When Al<sub>3</sub>Ti (space group Pmm2) is calculated with PBE (remark: doubtful: it includes the strain energy of another functional's geometry), the E − E(C2/m) is -88.50 meV atom⁻¹.